Calculated properties

r2SCAN run on a-InGaZnO₄ (cooling rate 270 K/ps), Ga atom (bonded to 5 O; 2.61 Å from the defect) at interstitial H (charge +1; as a hydroxyl; nearest metals Ga at 2.5 Å, Ga at 2.6 Å, Ga at 2.7 Å, In at 2.8 Å and Zn at 2.8 Å) (remark: not checked against measurements; a learned potential made the glass; without the cell's charged background, about 0.2 eV higher per unit of positive charge; with the core hole its sign may differ) finished: Ga 1s binding energy shift in the initial-state approximation, relative to the Ga mean in the pristine film = -0.06 eV, ΔE_B(Ga 1s, initial state) with respect to the same site in the defect-free cell = 0.27 eV
r2SCAN run on amorphous In-Ga-Zn oxide (In:Ga:Zn = 2:1:1), Ga atom (bonded to 4 O; 2.97 Å from the defect) at an O vacancy holding one H (charge +1; as H on metal; the missing O was bonded to 1 In, 1 Ga and 1 Zn; nearest metals Zn at 1.7 Å, In at 2.1 Å, Ga at 2.5 Å, Ga at 3.0 Å and Zn at 3.6 Å) (remark: not checked against measurements; a learned potential made the glass; includes a lasting rearrangement of the glass; without the cell's charged background, about 0.2 eV higher per unit of positive charge; with the core hole its sign may differ) finished: Ga 1s binding energy shift in the initial-state approximation, relative to the Ga mean in the pristine film = 0.51 eV, ΔE_B(Ga 1s, initial state) with respect to the same site in the defect-free cell = 0.09 eV
r2SCAN run on amorphous mixed oxide of indium, gallium and zinc in the atomic proportions 1:2:1, Ga atom (bonded to 5 O; 2.50 Å from the defect) at interstitial H (charge +1; as a hydroxyl; nearest metals Ga at 2.5 Å, In at 2.7 Å, Zn at 2.7 Å, In at 2.9 Å and Ga at 2.9 Å) (remark: not checked against measurements; a learned potential made the glass; without the cell's charged background, about 0.2 eV higher per unit of positive charge; with the core hole its sign may differ) finished: Ga 1s binding energy shift in the initial-state approximation, relative to the Ga mean in the pristine film = -0.05 eV, ΔE_B(Ga 1s, initial state) with respect to the same site in the defect-free cell = 0.22 eV
r2SCAN run on amorphous Ga₂O₃ (a-Ga₂O₃), Ga atom (bonded to 4 O; 3.61 Å from the defect) at interstitial H (charge +1; as a hydroxyl; nearest metals Ga at 2.4 Å, Ga at 2.5 Å, Ga at 2.5 Å, Ga at 2.7 Å and Ga at 2.8 Å) (remark: not checked against measurements; a learned potential made the glass; without the cell's charged background, about 0.2 eV higher per unit of positive charge; with the core hole its sign may differ) finished: Ga 1s binding energy shift in the initial-state approximation, relative to the Ga mean in the pristine film = 0.32 eV, ΔE_B(Ga 1s, initial state) with respect to the same site in the defect-free cell = 0.13 eV